At the DFT-HSE06 level, a Bi_Si center in glassy N0.5714Si0.4286 (remark: this method missed its lab check in oxides; a learned potential made the glass) shows a σ[ε_vert(+1→0) − E_VBM] over sites of 0.69 eV, a σ[ε_vert(0→-1) − E_VBM] over sites of 0.47 eV and a σ[ε_vert(-1→0) − E_VBM] over sites of 0.33 eV. At the DFT-HSE06 level, Sb on In's site in amorphous InGaZnO4 (remark: this method missed its lab check; a learned potential made the glass) shows a σ[ε_vert(+1→+2) − E_VBM] over sites of 0.24 eV and a σ[ε_vert(0→+1) − E_VBM] over sites of 0.34 eV. At the DFT-HSE06 level, interstitial N in amorphous SiO2 (remark: this method missed its lab check; a learned potential made the glass; HSE06 spreads holes too much in silica) shows a σ[ε_vert(+1→0) − E_VBM] over sites of 1.23 eV, a σ[ε_vert(0→+1) − E_VBM] over sites of 0.05 eV, a σ[ε_vert(0→-1) − E_VBM] over sites of 0.17 eV, a σ[ε_vert(-1→0) − E_VBM] over sites of 0.49 eV and a σ[ε_vert(-2→-1) − E_VBM] over sites of 0.46 eV. At the DFT-HSE06 level, a Re_Al center in glassy Al0.4O0.6 (remark: this method missed its lab check; a learned potential made the glass; often inside a band) shows a σ[ε_vert(+2→+3) − E_VBM] over sites of 0.33 eV and a σ[ε_vert(0→-1) − E_VBM] over sites of 0.13 eV.